ordered Hf0.5Zr0.5O2 [No. 7], Ta–Al defect pair (Ta_Hf–Al_Zr), polar orthorhombic phase, Hf and Zr in alternate (001) planes, charge -1, spin 1/2, about C1 symmetry, nucleus: Ta with 7 O at 2.01 to 2.29 Å, part of the defect and with the most spin | DFT-HSE06 (remark: transition-metal guests' couplings missed their lab check; the orbital term is left out, and may be large; the isotropic part lacks core polarization; in a test radical the isotropic part was over 25% off the all-electron value) | ¹⁸¹Ta anisotropic hyperfine parameter b (A∥ = a + 2b) -75.3 MHz
monoclinic HfO2 [P21/c], Ba on Hf's site next to Ta on Hf's site, charge 0, spin 1/2, about C1 symmetry, nucleus: Ta with 7 O at 1.85 to 2.24 Å, part of the defect, 4.68 Å from the atom with the most spin | DD-PBE0 on HSE06 geometries (remark: transition-metal guests' couplings missed their lab check; this charge is never the stable one; the isotropic part lacks core polarization) | ¹⁸¹Ta anisotropic hyperfine parameter b (A∥ = a + 2b) 0.10 MHz
rutile tin dioxide, Ta–Al defect pair (Ta_Sn–Al_Sn), charge +1, spin 1/2, about Cs symmetry, nucleus: Ta with 6 O at 1.92 to 2.06 Å, part of the defect, 4.7 Å from the atom with the most spin | PBEsol on HSE06 geometries (remark: transition-metal guests' couplings missed their lab check; the isotropic part lacks core polarization) | ¹⁸¹Ta anisotropic hyperfine parameter b (A∥ = a + 2b) 0.06 MHz